{"compound": "SnPb3S4", "space_group": "C2/c", "method": "HSEsol", "remark": "doubtful: it includes the strain energy of another functional's geometry", "energy relative to the C2/m ordering with 42% unlike pairs [meV atom⁻¹]": -0.217}